Cd2P3I in C2/c, (001) surface, 7.4 Å film by GGA-PBE (remark: doubtful: it includes the strain energy of another functional's geometry) => surface energy σ 0.6 J m⁻²
Ti2HfCN2 in I4/mmm, (110) surface, 8.9 Å film by PET-MAD-S 1.6 (machine-learned potential) => surface energy σ 1.4 J m⁻²
(010) HfWO4 surface in Cmmm, no. 65, 10.4 Å thick layer by GGA-PBEsol => surface energy σ 1.0 J m⁻²
SnSiO4 in Cmmm, (010) surface, 6.4 Å film by GGA-PBE (remark: doubtful: it includes the strain energy of another functional's geometry) => surface energy σ 0.9 J m⁻²
(110) B2 YRh surface in Pm-3m, no. 221, 19.1 Å thick layer by GGA-PBE (remark: doubtful: it includes the strain energy of another functional's geometry) => surface energy σ 1.2 J m⁻²
(11-20) ordered Ta0.5Nb0.5N surface in P-6m2, no. 187, 7.4 Å thick layer by PET-MAD-S 1.6 (machine-learned potential) => surface energy σ 2.6 J m⁻²
(010) ordered Hf0.5Zr0.5O2 surface in Pc, no. 7, 15.1 Å thick layer by GGA-PBEsol => surface energy σ 1.9 J m⁻²
(001) K3SbS4 surface in I-43m, no. 217, 7.7 Å thick layer by PW91 (remark: doubtful: it includes the strain energy of another functional's geometry) => surface energy σ 0.3 J m⁻²
(11-20) MgPbSSe surface in R3m, no. 160, 8.1 Å thick layer by PET-OMat-S (machine-learned potential) => surface energy σ 0.3 J m⁻²
Pd in Fm-3m, (111) surface, 6.8 Å film by PET-OMAD-S (machine-learned potential) => surface energy σ 1.6 J m⁻²; vs measured: Pd (fcc, Fm-3m): mean surface energy = 2.1 J/m²
(11-20) Y2ScAlO6 surface in R-3, no. 148, 8.2 Å thick layer by GGA-PBEsol => surface energy σ 1.2 J m⁻²
(11-20) GaAlO3 surface in R3c, no. 161, 4.9 Å thick layer by MACE-MPA-0 (machine-learned potential) => surface energy σ 1.5 J m⁻²
(100) RuB2-type OsB2 surface, 8.6 Å thick layer by PET-MAD-S 1.6 (machine-learned potential) => surface energy σ 2.7 J m⁻²
Mn2CoNi in P4/mmm, (110) surface, 6.1 Å film by MACE-MPA-0 (machine-learned potential) => surface energy σ 1.8 J m⁻²
(11-20) GaAl2P3 surface in P3m1, no. 156, 3.9 Å thick layer by PET-OMat-S (machine-learned potential) => surface energy σ 0.7 J m⁻²
(110) rocksalt PbSe surface in Fm-3m, no. 225, 19.2 Å thick layer by PET-MAD-S 1.6 (machine-learned potential) => surface energy σ 0.4 J m⁻²
(10-10) Co2NiSi6 surface in P-3m1, no. 164, 9.8 Å thick layer by GGA-PBEsol => surface energy σ 2.1 J m⁻²
(001) rutile-type SiO2 surface, 5.4 Å thick layer by SevenNet-l3i5 (machine-learned potential) => surface energy σ 0.7 J m⁻²; vs measured: SiO2 (amorphous): mean surface energy = 0.27 J/m² (surface enthalpy)
dreyerite (BiVO4), (110) face, 7.7 Å thick layer by GGA-PBEsol => surface energy σ 0.6 J m⁻²
(11-20) TaWN2 surface in P3m1, no. 156, 4.5 Å thick layer by GGA-PBEsol (remark: doubtful: it includes the strain energy of another functional's geometry) => surface energy σ 1.6 J m⁻²
TaTiC2 in P4/mmm, (110) surface, 4.4 Å film by GGA-PBEsol => surface energy σ 2.0 J m⁻²
(11-20) ordered Hg0.5Zn0.5S surface in R3m, no. 160, 7.9 Å thick layer by PBE+U (remark: doubtful: it includes the strain energy of another functional's geometry) => surface energy σ 0.2 J m⁻²
(11-20) Li2NbBiO6 surface in R-3, no. 148, 5.3 Å thick layer by MACE-MPA-0 (machine-learned potential) => surface energy σ 0.7 J m⁻²
(11-20) CdZnPF surface in P-6m2, no. 187, 8.1 Å thick layer by PET-MAD-S 1.6 (machine-learned potential) => surface energy σ 0.3 J m⁻²